Computed values

We ran PBEsol on LaBiAl₂O₆ (I4̄2m) and found that its ΔHf is -2.77 eV atom⁻¹.